First-principles data

1. Cu₆SeS₅ (Cm, #8), ε_biax = -1.6% in the (010) plane: PBEsol (remark: doubtful) mean in-plane stress, positive in tension -2.254 GPa
2. Sn₃SiO₈ (R3̄, #148), ε_biax = +3% in the (101̄0) plane: PBE mean in-plane stress, positive in tension 9.921 GPa
3. LaCuOS (P4/nmm, #129), ε_biax = +1.5% in the (110) plane: PBE+U (remark: doubtful) mean in-plane stress, positive in tension 1.880 GPa
4. LuOI (P4/nmm, #129), ε_biax = +2% in the (001) plane: PBE+D3(BJ) mean in-plane stress, positive in tension 2.983 GPa
5. TaNbC (P3̄m1, #164), ε_biax = -1.5% in the (112̄0) plane: LDA mean in-plane stress, positive in tension -8.137 GPa
6. SrCuSb (P63/mmc), +2% biaxial strain in the (0001) plane: PBEsol (remark: doubtful) mean in-plane stress, positive in tension 2.769 GPa
7. Ba2CaWS6 (I4/m), -3% biaxial strain in the (001) plane, other dimensions held: PBEsol mean in-plane stress, positive in tension -4.564 GPa
8. GaAlNAs (P3m1), -3% biaxial strain in the (0001) plane, other dimensions held: r²SCAN mean in-plane stress, positive in tension -7.757 GPa